Simulation summary

At the DFT-r2SCAN level, V at the Cu(111)/β-Si3N4(0001) coincidence interface (most stable site, one solute atom per 0.50 nm², matched at 9:1 surface cells, rotated by 0°, Si3N4 strained by -0.3% and -0.3%) (remark: an idealized interface, with no sites tried inside the Si3N4) shows a minimum V-N distance from the solute of 1.93 Å, a minimum V-Cu distance from the solute of 2.49 Å, a minimum V-Si distance from the solute of 2.60 Å, a Bader charge of the V solute of 1.15 e, a Hirshfeld magnetic moment on the V solute atom of 1.80 μ_B and a Voronoi atomic volume of segregated V of 12.6 Å³.